With PET-OMat-S (machine-learned potential), we obtain for Dy4 Se3 Si1 [I4/mmm, no. 139] a frequency of the lowest Γ-point optical mode (negative values denote imaginary frequencies) of 64.40 cm-1.

With PBEsol, we obtain for In1 N1 V2 [P6_3/mmc, no. 194] a frequency of the lowest Γ-point optical mode (negative values denote imaginary frequencies) of 68.52 cm-1.

With LDA, we obtain for Bi1 Ga1 S2 [R-3m, no. 166] a frequency of the lowest Γ-point optical mode (negative values denote imaginary frequencies) of 78.41 cm-1.

With rVV10, we obtain for C1 O1 Te1 [R3m, no. 160] (at 0.5 GPa) a frequency of the lowest Γ-point optical mode (negative values denote imaginary frequencies) of 90.10 cm-1.

Calculations on IrPt5Cu4 [P4/mmm] with PBEsol yield a frequency of the lowest Γ-point optical mode (negative values denote imaginary frequencies) of 40.37 cm-1.

Calculations on ErLa2O4Cl [P4/mmm] with SevenNet-l3i5 (machine-learned potential) (remark: not the ground state) yield a frequency of the lowest Γ-point optical mode (negative values denote imaginary frequencies) of -35.85 cm-1.

With r2SCAN+D3(BJ), we obtain for C6 Cl2 N2 S4 [P2_1/c, no. 14] (at 4 GPa) a frequency of the lowest Γ-point optical mode (negative values denote imaginary frequencies) of 39.01 cm-1.

With r2SCAN+D3(BJ), we obtain for C20H8S2 [P2_1/c, no. 14] (at 3 GPa) a frequency of the lowest Γ-point optical mode (negative values denote imaginary frequencies) of 34.58 cm-1.